Simulation summary

formula  symmetry  theory  remark  surface energy per unit area [J m-2]
monoclinic TlNbI₃Br₂Cl(11-2) surface  Cc  r2SCAN+rVV10  may be polar  0.18
rhombohedral BiSnSe₂(02-21) surface  R-3m  r2SCAN+rVV10  perhaps lowered by a distortion  0.13
cubic ErTaRu₂(210) surface  Fm-3m  DFT (r2SCAN)  -  2.32
tetragonal KBeAlAs₂(103) surface  I-4m2  r2SCAN+rVV10  may be polar  0.59